DFT results

When a Zn atom (bonded to 5 O at 1.98 to 2.26 Å) in amorphous InGaZnO4 of low density (4.75 g/cm³) (defect-free, quenched sample 8) is calculated with LAK on r²SCAN geometries (remark: such values missed their lab check; a learned potential made the glass), the zinc-67 quadrupolar coupling C_Q is 21.7 MHz.

We ran LAK on r²SCAN geometries on a Zn atom (bonded to 5 O at 1.91 to 2.40 Å) in amorphous InZnO_x (In/Zn = 1/3) (defect-free, quenched sample 4) (remark: such values missed their lab check; a learned potential made the glass) and found that its zinc-67 quadrupolar coupling C_Q is -24.0 MHz.

We ran LAK on r²SCAN geometries on a Zn atom (bonded to 4 O; 3.95 Å from the defect) at interstitial H (charge -1; as a hydroxyl; nearest metals Zn at 2.5 Å, Zn at 2.5 Å, Zn at 2.5 Å, Zn at 2.6 Å and Zn at 3.1 Å) in amorphous multicomponent oxide with In, Ga and Zn cations in a mole ratio of 1:1:4 (remark: such values missed their lab check; a learned potential made the glass; metals trap two of the electrons, and in HSE06 such forms are almost never as stable as charge +1) and found that its zinc-67 quadrupolar coupling C_Q is 20.6 MHz.

When a Zn atom (bonded to 4 O; 2.30 Å from the defect) at interstitial H (charge +1; as a hydroxyl; nearest metals Zn at 2.3 Å, In at 2.5 Å, Zn at 2.6 Å, In at 2.7 Å and Zn at 3.2 Å) in amorphous In-Ga-Zn oxide (In:Ga:Zn = 1:1:2) is calculated with HSE06 on r²SCAN geometries (remark: such values missed their lab check; a learned potential made the glass), the zinc-67 quadrupolar coupling C_Q is -9.8 MHz.